Simulation summary

Formula & Space group & Case & Theory & Remark & Surface energy [J/m2] \\
\hline
Y-Cu-Zn compound Y3Cu2Zn4 & C2/m & (001) slab, 22.7 Å film & PET-MAD-S 1.6 (machine-learned potential) & - & 1.08 \\
Cu-Al compound Cu3Al & P3m1 & (11-20) slab, 5.3 Å film & DFT (r2SCAN) & - & 1.51 \\
BaSbAs & P21/m & (010) surface, 4.3 Å film & DFT-PBEsol & - & 0.53 \\
lanthanum zinc platinum oxide La2ZnPtO6 & P21/c & (010) slab, 5.7 Å film & r²SCAN+D3(BJ) & - & 1.73 \\
Pd2InSb & P21/c & (100) surface, 7.9 Å film & DFT-PBEsol & - & 1.25 \\
Y-Pt-Sn compound Y2Pt2Sn & P4/mbm & (100) slab, 11.4 Å film & hybrid DFT (HSE06) & doubtful: it includes the strain energy of another functional's geometry & 1.40 \\
NaAuO2 (sodium aurate) & Cmcm & (100) slab, 7.2 Å film & HISS & doubtful: it includes the strain energy of another functional's geometry & 0.20 \\
calcium tin telluride CaSn2Te3 & P-3m1 & (11-20) slab, 8.9 Å film & MACE-MPA-0 (machine-learned potential) & - & 0.28 \\
scandium hafnium carbide ScHf5C6 & C2/m & (010) slab, 9.8 Å film & DFT-PBEsol & - & 3.80 \\
Ir-Rh-Al compound Ir3RhAl4 & I4/mmm & (100) slab, 8.4 Å film & DFT (r2SCAN) & - & 2.09 \\
PdBaSiGe2(100) surface & I4mm & 9.0 Å film & MACE-MPA-0 (machine-learned potential) & - & 0.62 \\
Ru-Ni-Al compound RuNi4Al5 & P4/mmm & (101) slab, 11.4 Å film & OFR2 & doubtful: it includes the strain energy of another functional's geometry & 2.52 \\
Au-Ag-In compound AuAg4In & Cmmm & (100) slab, 6.1 Å film & DFT-PBEsol & - & 1.05 \\
yttrium palladium germanide YPdGe2 & P21/m & (010) slab, 8.5 Å film & DFT-PBEsol & - & 1.03 \\
ordered ZrIn0.5Al0.5(110) surface & Pmmm & 10.0 Å film & PET-OMat-S (machine-learned potential) & - & 1.25 \\
ZrNiCuSi2 & I-4m2 & (100) surface, 7.4 Å film & SevenNet-l3i5 (machine-learned potential) & - & 1.70 \\
Ca3Co4Ga2 & C2/m & (010) surface, 8.2 Å film & DFT (r2SCAN) & doubtful: it includes the strain energy of another functional's geometry & 1.29 \\
lanthanum zirconium silicide LaZrSi & P4/nmm & (100) slab, 10.6 Å film & DFT-PBEsol & - & 1.37 \\
strontium palladium arsenide Sr3Pd2As3 & Cmcm & (001) slab, 7.9 Å film & PET-MAD-S 1.6 (machine-learned potential) & - & 0.75 \\
NbCuAl & I4mm & (110) surface, 4.1 Å film & hybrid DFT (HSE06) & doubtful: it includes the strain energy of another functional's geometry & 1.83 \\
triclinic iridium ditelluride(001) surface & - & 8.5 Å film & DFT-PBEsol & - & 0.72 \\
La-Y-Ni compound La2YNi & P4mm & (110) slab, 4.9 Å film & SOGGA & doubtful: it includes the strain energy of another functional's geometry & 0.84 \\
W-Mo compound W5Mo & C2/m & (100) slab, 4.7 Å film & DFT-PBEsol & doubtful: this method may have relaxed the cell to another structure than the given one & 4.50 \\
Pt-Ni-Cu compound PtNiCu6 & C2/m & (010) slab, 5.5 Å film & SOGGA & doubtful: it includes the strain energy of another functional's geometry & 2.12 \\